Calculated properties

C6H17SbN2O5 in P-1, using the C6H17AsN2O5 cell parameters by r2SCAN+D3(BJ) => conduction-band effective mass 1.21 m_e
Cs4 N8 Ta1 V3 in P-4m2 by OFR2 => conduction-band effective mass 0.30 m_e
Ge2 O8 Si1 Sn1 in Cmmm, uniaxial strain ε = -0.8% along [010] by mBJ => conduction-band effective mass 0.33 m_e
C6H6AlIO2 in P-1, at 0.5 GPa by rev-vdW-DF2 (remark: doubtful) => conduction-band effective mass 4.47 m_e
KHCO3 in P-1 by PBEsol => conduction-band effective mass 0.81 m_e
Al1 B4 N5 in I-4m2, -1% (100) biaxial strain by TASK => conduction-band effective mass 0.47 m_e
CsB3S5 in P1, +1.5% uniaxial strain along [100] by r²SCAN => conduction-band effective mass 1.12 m_e
Cs2Hg2Br2I3Cl in Pm, +1.6% uniaxial strain along [001], other dimensions held by PBEsol => conduction-band effective mass 0.54 m_e
CH3N3O2S in P-1 by r2SCAN+D3(BJ)-ATM => conduction-band effective mass 4.67 m_e
Ca1 Ge2 O8 Pb3 in C2, uniaxial strain ε = -1% along [010] by PBEsol => conduction-band effective mass 1.27 m_e
Ag2 Ge1 S3 in Cc by WC => conduction-band effective mass 0.09 m_e
C1 F2 Sc2 in R-3m, shear strain of +0.75% between the [11-20] and [0001] directions by rev-vdW-DF2 (remark: doubtful: the result may have an error that comes from the set-up or the analysis) => conduction-band effective mass 0.66 m_e
Co1 H6 Na1 Sr1 in F-43m by TASK => conduction-band effective mass 0.75 m_e
Li2 Mg1 Na2 Te4 Zn1 in Cm, uniaxial strain ε = +2.4% along [010] by r2SCAN+rVV10 => conduction-band effective mass 0.20 m_e
Ca2MnSbO6 in C2/m by HSE06 (remark: not the ground state) => conduction-band effective mass 1.29 m_e
Ag1 B1 C4 N3 P1 in R3m by PBEsol (remark: doubtful) => conduction-band effective mass 3.24 m_e